BaLa3Au4 in Pm was studied in r2SCAN, where its Bader volume averaged over Ba sites equals 27.1 Å^3, its Bader volume averaged over La sites equals 24.5 Å^3 and its Bader volume averaged over Au sites equals 32.4 Å^3.

WI2Cl2 in Cmmm was studied in r2SCAN+U+rVV10, where its Bader volume averaged over W sites equals 15.3 Å^3, its Bader volume averaged over I sites equals 38.9 Å^3 and its Bader volume averaged over Cl sites equals 30.1 Å^3.